[DFT-HSE06] Ta₂O₃Cl₃ (space group P4/mmm): formation energy = -2.25 eV atom⁻¹
[DFT-r2SCAN] BaMgPb (space group P4/nmm): formation energy = -0.65 eV atom⁻¹
[DFT-r2SCAN] DyNiCuSi₂ (space group P4/nmm): formation energy = -0.69 eV atom⁻¹
[DFT-r2SCAN] Li₂AgBi (space group F4̄3m): formation energy = -0.39 eV atom⁻¹
[DFT-HSE06] Li₃InP₂ (space group I4̄2d): formation energy = -0.68 eV atom⁻¹
[DFT-r2SCAN] Sc₇Ti₄N₁₂ (space group P1̄): formation energy = -1.98 eV atom⁻¹
[DFT-r2SCAN] Li₃Rh (space group Pnma): formation energy = -0.08 eV atom⁻¹
[r2SCAN+rVV10] InGaSe₃S₂ (space group Cc): formation energy = -0.48 eV atom⁻¹
[DFT-r2SCAN] Zr3RuOs2 (space group P-3m1): formation energy = -0.66 eV atom⁻¹
[DFT-r2SCAN] Rh2Sb (space group Pnma): formation energy = -0.36 eV atom⁻¹
[DFT-r2SCAN] Ti8C4Bi (space group C2/m): formation energy = -0.73 eV atom⁻¹
[r2SCAN+rVV10] KLaSe2 (space group R-3m): formation energy = -2.10 eV atom⁻¹